[DFT-r2SCAN] hexagonal InTi4MgN2 (P-6m2, #187): phonon-limited in-plane resistivity ρab at 300 K = 57.53 uOhm cm, 300 K lattice-scattering resistivity along c = 113.8 uOhm cm, electron-phonon coupling strength λ = 0.413, electron MFP at 300 K = 4.265 nm
[DFT-r2SCAN] TiZrWN3 (P-6), on the lattice of TiNbWN3: phonon-limited in-plane resistivity ρab at 300 K = 31.05 uOhm cm, 300 K lattice-scattering resistivity along c = 41.19 uOhm cm, electron-phonon coupling strength λ = 0.398, electron MFP at 300 K = 4.933 nm